{"formula": "CdO (cadmium monoxide)", "sg": "P63/m", "observed": "CdO (cubic, Fm-3m): Debye temperature = 415 K", "xc": "r²SCAN", "bulk over shear modulus": 6.92, "longitudinal sound speed [km/s]": 4.27, "transverse sound speed [km/s]": 1.48, "mean sound speed [km/s]": 1.69, "Debye temperature [K]": 186, "minimum lattice thermal conductivity [W/(m K)]": 0.55}
{"formula": "CuMnVS4", "sg": "Imma", "xc": "r²SCAN", "remark": "metallic, and in good metals electrons carry most of the heat", "bulk over shear modulus": 2.29, "longitudinal sound speed [km/s]": 5.97, "transverse sound speed [km/s]": 3.14, "mean sound speed [km/s]": 3.51, "Debye temperature [K]": 405, "minimum lattice thermal conductivity [W/(m K)]": 1.0}
{"formula": "CsB9H14 (cesium tetradecahydrononaborate)", "sg": "P-1", "xc": "r²SCAN", "bulk over shear modulus": 2.46, "longitudinal sound speed [km/s]": 2.83, "transverse sound speed [km/s]": 1.46, "mean sound speed [km/s]": 1.63, "Debye temperature [K]": 225, "minimum lattice thermal conductivity [W/(m K)]": 0.69}
{"formula": "YRhIr2B2", "sg": "Cmmm", "xc": "r²SCAN", "remark": "metallic, and in good metals electrons carry most of the heat", "bulk over shear modulus": 1.98, "longitudinal sound speed [km/s]": 5.78, "transverse sound speed [km/s]": 3.18, "mean sound speed [km/s]": 3.54, "Debye temperature [K]": 446, "minimum lattice thermal conductivity [W/(m K)]": 1.2}
{"formula": "Mn2FeCr3O8", "sg": "R-3m", "xc": "r2SCAN+U", "bulk over shear modulus": 2.84, "longitudinal sound speed [km/s]": 7.41, "transverse sound speed [km/s]": 3.62, "mean sound speed [km/s]": 4.07, "Debye temperature [K]": 547, "minimum lattice thermal conductivity [W/(m K)]": 1.7}
{"formula": "Cu2Ag5", "sg": "I4/mmm", "xc": "r²SCAN", "remark": "metallic, and in good metals electrons carry most of the heat", "bulk over shear modulus": 3.45, "longitudinal sound speed [km/s]": 3.96, "transverse sound speed [km/s]": 1.81, "mean sound speed [km/s]": 2.04, "Debye temperature [K]": 243, "minimum lattice thermal conductivity [W/(m K)]": 0.67}
{"formula": "Rb2GeF6 (rubidium hexafluorogermanate)", "sg": "P63mc", "xc": "r²SCAN", "bulk over shear modulus": 2.05, "longitudinal sound speed [km/s]": 3.21, "transverse sound speed [km/s]": 1.75, "mean sound speed [km/s]": 1.95, "Debye temperature [K]": 229, "minimum lattice thermal conductivity [W/(m K)]": 0.58}
{"formula": "Mg2FeTa2O8", "sg": "C2/c", "xc": "r2SCAN+U", "bulk over shear modulus": 2.24, "longitudinal sound speed [km/s]": 5.88, "transverse sound speed [km/s]": 3.11, "mean sound speed [km/s]": 3.48, "Debye temperature [K]": 462, "minimum lattice thermal conductivity [W/(m K)]": 1.3}